DFT results

According to GGA-PBE, HfZrGe2O8 (Cm, no. 8) (remark: doubtful: it includes the strain energy of another functional's geometry) has an alloy formation enthalpy from the C2/m parent compounds ZrGeO4 and HfGeO4 of 0.162 meV atom⁻¹.